Q: What does DFT (LDA) give for Bi₂ZnO₆ in P4₂/mnm, No. 136?
A: The net spin moment is 0.00 Bohr magnetons per atom.